DFT results

AgRbTe in #187 by LDA → electron band mass 0.07 m_0
AgHSe in #39 by HSE06+D3(BJ) (remark: doubtful: it relaxed to a cell whose proportions differ from the given one's by over 8%) → electron band mass 0.32 m_0
As$_{2}$CaK$_{2}$Mg in #115 by PBEsol → electron band mass 0.17 m_0
Li$_{2}$RbSb in #166 by AM05 → electron band mass 0.19 m_0
AuLaO in #129 by mBEEF → electron band mass 0.26 m_0
RaMgBiH in P3m1 by PBEsol → electron band mass 0.23 m_0
FeH$_{6}$Sr$_{2}$ in #225 by r²SCAN → electron band mass 1.18 m_0
BiI$_{2}$SbTe$_{2}$ in #6 by GLLB-SC → electron band mass 0.35 m_0
Zn3SeTe2 in P3m1 by vdW-DF-cx → electron band mass 0.09 m_0
ordered KSrAs$_{0.5}$P$_{0.5}$ in #115 by WC → electron band mass 0.20 m_0
ordered Mg$_{0.4}$Zn$_{0.6}$S$_{0.2}$Te$_{0.8}$ in #160 by r²SCAN → electron band mass 0.22 m_0
Cu$_{2}$LaO$_{4}$Y in #187, superlattice with 2/2 periodicity by PBEsol → electron band mass 0.96 m_0
BeCd$_{3}$Se$_{2}$Te$_{2}$ in #35 by PBEsol → electron band mass 0.10 m_0
MgPb$_{2}$Se$_{3}$ in #164 by LDA (remark: doubtful: the gap is so narrow that the bands may be inverted) → electron band mass 0.22 m_0
KLaRbTe$_{4}$Y in #10 by PBEsol (remark: doubtful) → electron band mass 0.49 m_0
LaCoH6 in R-3m by r²SCAN → electron band mass 0.74 m_0
SSeTeZn$_{3}$ in #8 by HSE06 → electron band mass 0.15 m_0
As$_{3}$CdMgPPbSi in #1 by r²SCAN (remark: doubtful) → electron band mass 0.07 m_0
Hg2Cd3S2Te3 in Imm2 by r²SCAN (remark: doubtful: the gap is so narrow that the bands may be inverted) → electron band mass 0.04 m_0
Br$_{6}$CsGeSb in #149 by r²SCAN → electron band mass 0.71 m_0
NaCdAs in F-43m by HSEsol (remark: doubtful: the gap is so narrow that the bands may be inverted) → electron band mass 0.02 m_0
Bi$_{2}$MgO$_{6}$ in #162 by PBEsol → electron band mass 0.15 m_0
AsSeBr in P21/m by rev-vdW-DF2 → electron band mass 0.23 m_0
Al4NPAs2 in Amm2 by HISS → electron band mass 0.20 m_0
BBaBrO$_{3}$Pb in #143 by LDA → electron band mass 1.26 m_0
ordered Zn$_{0.5}$Cd$_{0.5}$Br$_{2}$ in #17 by PBEsol → electron band mass 0.35 m_0
Cd$_{2}$HgSSe$_{2}$ in #156 by HSE06 → electron band mass 0.08 m_0
CuC4N3 in Ima2 by rVV10 → electron band mass 2.20 m_0
BeNaP in #187 by PBEsol → electron band mass 0.39 m_0
ScZnInO4 in Imma by r2SCAN+D3(BJ) → electron band mass 0.30 m_0
Cd$_{2}$GaNaO$_{4}$ in #121 by WC (remark: doubtful: it relaxed to a cell whose proportions differ from the given one's by over 8%) → electron band mass 0.18 m_0
CsHgLiTe$_{2}$ in #119 by r²SCAN → electron band mass 0.16 m_0